DFT results

[DFT (r2SCAN)] Sn₁₃Co₂ in P1̄: cobalt 3d density of states at the Fermi energy per eV per cobalt atom = 0.54, tin 5s density of states at the Fermi energy per eV per tin atom = 0.060, tin 5p density of states at the Fermi energy per eV per tin atom = 0.25
[DFT (r2SCAN)] AuPd₉Co₂ in P4/mmm: cobalt 3d density of states at the Fermi energy per eV per cobalt atom = 0.85, palladium 4d density of states at the Fermi energy per eV per palladium atom = 0.88, gold 5d density of states at the Fermi energy per eV per gold atom = 0.23
[DFT (r2SCAN)] EuMgCdAs2 in P3m1: europium 5d density of states at the Fermi energy per eV per europium atom = 0.017, europium 4f density of states at the Fermi energy per eV per europium atom = 0.072, cadmium 4d density of states at the Fermi energy per eV per cadmium atom = 0.00, arsenic 4s density of states at the Fermi energy per eV per arsenic atom = 0.001, arsenic 4p density of states at the Fermi energy per eV per arsenic atom = 0.008
[DFT (r2SCAN)] BiZr₂S in R3m: zirconium 4d density of states at the Fermi energy per eV per zirconium atom = 0.94, bismuth 6s density of states at the Fermi energy per eV per bismuth atom = 0.031, bismuth 6p density of states at the Fermi energy per eV per bismuth atom = 0.18, sulfur 3p density of states at the Fermi energy per eV per sulfur atom = 0.070
[r2SCAN+rVV10] Sc₂YSb in Cmcm: yttrium 4d density of states at the Fermi energy per eV per yttrium atom = 0.85, scandium 3d density of states at the Fermi energy per eV per scandium atom = 0.58, antimony 5s density of states at the Fermi energy per eV per antimony atom = 0.004, antimony 5p density of states at the Fermi energy per eV per antimony atom = 0.062
[DFT (r2SCAN)] Cr5Rh6Ge in Immm: chromium 3d density of states at the Fermi energy per eV per chromium atom = 0.77, rhodium 4d density of states at the Fermi energy per eV per rhodium atom = 0.56, germanium 4s density of states at the Fermi energy per eV per germanium atom = 0.053, germanium 4p density of states at the Fermi energy per eV per germanium atom = 0.25
[DFT (r2SCAN)] Pt₄Ca₂Ge₃P in P4̄m2: calcium 3d density of states at the Fermi energy per eV per calcium atom = 0.32, platinum 5d density of states at the Fermi energy per eV per platinum atom = 0.34, germanium 4s density of states at the Fermi energy per eV per germanium atom = 0.068, germanium 4p density of states at the Fermi energy per eV per germanium atom = 0.47, phosphorus 3p density of states at the Fermi energy per eV per phosphorus atom = 0.23
[DFT (r2SCAN)] Sn3SbAs4 in Cmmm: tin 5s density of states at the Fermi energy per eV per tin atom = 0.14, tin 5p density of states at the Fermi energy per eV per tin atom = 0.21, antimony 5s density of states at the Fermi energy per eV per antimony atom = 0.11, antimony 5p density of states at the Fermi energy per eV per antimony atom = 0.29, arsenic 4s density of states at the Fermi energy per eV per arsenic atom = 0.027, arsenic 4p density of states at the Fermi energy per eV per arsenic atom = 0.34
[r2SCAN+U] Ni₃MnP₄O₁₆ in Pm: nickel 3d density of states at the Fermi energy per eV per nickel atom = 0.17, manganese 3d density of states at the Fermi energy per eV per manganese atom = 0.036, phosphorus 3p density of states at the Fermi energy per eV per phosphorus atom = 0.004, oxygen 2p density of states at the Fermi energy per eV per oxygen atom = 0.092
[DFT (r2SCAN)] La3Ir2Zn4 in C2/m: lanthanum 5d density of states at the Fermi energy per eV per lanthanum atom = 0.91, lanthanum 4f density of states at the Fermi energy per eV per lanthanum atom = 0.10, iridium 5d density of states at the Fermi energy per eV per iridium atom = 0.33, zinc 3d density of states at the Fermi energy per eV per zinc atom = 0.010
[DFT (r2SCAN)] MgScSi in I4/mmm: scandium 3d density of states at the Fermi energy per eV per scandium atom = 0.58, silicon 3p density of states at the Fermi energy per eV per silicon atom = 0.21
[DFT (r2SCAN)] Ti2S in Pnma: titanium 3d density of states at the Fermi energy per eV per titanium atom = 0.86, sulfur 3p density of states at the Fermi energy per eV per sulfur atom = 0.041
[DFT (r2SCAN)] Bi₂TiZr₆ in P6̄2m: zirconium 4d density of states at the Fermi energy per eV per zirconium atom = 0.59, titanium 3d density of states at the Fermi energy per eV per titanium atom = 0.67, bismuth 6s density of states at the Fermi energy per eV per bismuth atom = 0.003, bismuth 6p density of states at the Fermi energy per eV per bismuth atom = 0.063
[DFT (r2SCAN)] AgMgCa₂ in P4/mmm: calcium 3d density of states at the Fermi energy per eV per calcium atom = 0.85, silver 4d density of states at the Fermi energy per eV per silver atom = 0.028
[DFT (r2SCAN)] Zr4AuC2As in P-6m2: zirconium 4d density of states at the Fermi energy per eV per zirconium atom = 0.58, gold 5d density of states at the Fermi energy per eV per gold atom = 0.086, carbon 2p density of states at the Fermi energy per eV per carbon atom = 0.11, arsenic 4s density of states at the Fermi energy per eV per arsenic atom = 0.002, arsenic 4p density of states at the Fermi energy per eV per arsenic atom = 0.23
[DFT (r2SCAN)] Pt₂CaBa₂ in P4/mbm: barium 5d density of states at the Fermi energy per eV per barium atom = 0.23, calcium 3d density of states at the Fermi energy per eV per calcium atom = 0.19, platinum 5d density of states at the Fermi energy per eV per platinum atom = 0.047